DFT results

PBEsol on HSE06 geometries gives a Co atom occupying an Al lattice site (Co(Al)) in aluminum nitride (charge 0, spin 2, about Cs symmetry, nucleus: Al with 4 N at 1.88 to 1.90 Å, 3.12 Å from the atom with the most spin, mean of 2 alike) (remark: not a gapped ground state in this method) a ²⁷Al nuclear quadrupole coupling constant (NQCC) of 1.33 MHz and a local spin population from Voronoi analysis of 0.013 electrons.